Simulation summary

Within SevenNet-l3i5 (machine-learned potential), PbCo₂Ge₂ in P3̄m1 (remark: without LO-TO splitting) is found to have a highest Γ-point phonon frequency of 243 cm^-1.

Within HSE, cubic perovskite rubidium magnesium chloride (remark: without LO-TO splitting) is found to have a highest Γ-point phonon frequency of 248 cm^-1.

Within rVV10, Ge₂TeSe₄S₂ in C2 (remark: without LO-TO splitting) is found to have a highest Γ-point phonon frequency of 287 cm^-1.

Pb₃HgSe₃Te in R3m was studied in LDA (remark: without LO-TO splitting), where its highest Γ-point phonon frequency equals 181 cm^-1.

In2AlNSb2 in I-4m2 was studied in MACE-MPA-0 (machine-learned potential) (remark: without LO-TO splitting), where its highest Γ-point phonon frequency equals 346 cm^-1.

In₂AgLiS₄ in I4̄ was studied in HSE (remark: without LO-TO splitting), where its highest Γ-point phonon frequency equals 340 cm^-1.

HgCu₂GeS₂Te₂ in C2 (+2% biaxial strain in the (010) plane, other dimensions held) was studied in PET-OMat-S (machine-learned potential) (remark: without LO-TO splitting), where its highest Γ-point phonon frequency equals 287 cm^-1.

Within r²SCAN, Pt₇CoGe₂ in Cm (remark: without LO-TO splitting) is found to have a highest Γ-point phonon frequency of 265 cm^-1.

LaLiSTe in R-3m (+0.75% biaxial strain in the (10-10) plane) was studied in HSE12s (remark: without LO-TO splitting), where its highest Γ-point phonon frequency equals 311 cm^-1.

Within LDA, ZnSiN2 in I-42d (remark: without LO-TO splitting) is found to have a highest Γ-point phonon frequency of 893 cm^-1.

Within GGA-PBEsol, MgSiPAs in I212121 (remark: without LO-TO splitting) is found to have a highest Γ-point phonon frequency of 464 cm^-1.

Within LDA, germanium diselenide (GeSe₂) in I4₁/amd (remark: without LO-TO splitting) is found to have a highest Γ-point phonon frequency of 159 cm^-1.